Computed values

At the DFT-LDA level, Tl2YLaTe2S2 [P2/m] (remark: doubtful: it includes the strain energy of another functional's geometry) shows an energy of mixing from LaYTl2S4 and LaYTl2Te4 in the P2/m structure of 83.67 meV/atom.
At the vdW-DF-cx level, Tl2YLaTeS3 [Pm] (remark: doubtful: it includes the strain energy of another functional's geometry) shows an energy of mixing from LaYTl2S4 and LaYTl2Te4 in the P2/m structure of 30.00 meV/atom.